DFT results

formula, space group, method, density [g/cm³], energy above competing phases [meV/atom], cohesive energy [eV/atom]
CdAl2SiP4, Pc, r2SCAN+rVV10, 3.19, 23, 3.97